Task: estimate the PBEsol + Landauer transport result for the Co impurity in the coherent twin boundary (Σ3 [1-10](111) symmetric tilt) of FCC Rh (substitutional (Rh replaced), solute loading 1.33 atoms per nm²) (remark: the same calculation in r2SCAN missed its lab check on pure metals' clean boundaries; what a magnetic solute adds depends strongly on the functional; may not be converged).
Answer: spin-up resistance-area product 0.256 fΩ m² and AR_↓ 0.191 fΩ m²

Task: estimate the LDA + Landauer transport result for Mn replacing Ti at the (131) twin boundary of C54-type TiSi2 (1.37 solute atoms per nm², with a the shortest axis and c the longest) (remark: the same calculation in r2SCAN missed its lab check on pure metals' clean boundaries; what a magnetic solute adds depends strongly on the functional; the functionals differ on the solute's moment; may not be converged; its magnetic state is unsure).
Answer: spin-up resistance-area product 3.90 fΩ m² and AR_↓ 3.90 fΩ m²